DFT results

## isolated slab of 5 cation layers cleaved from bulk brookite TiO₂ parallel to (100), indices defined for lattice constants 9.2, 5.4, 5.1 Å, nothing adsorbed
r2SCAN on r2SCAN+rVV10 geometries results
remark: not checked against measurements; these methods wrongly put other TiO2 phases below rutile
energy above the bulk P42/mnm rutile phase: 380.0 meV per cation
bulk energy of the corresponding polymorph with respect to rutile (P42/mnm): -28.7 meV per cation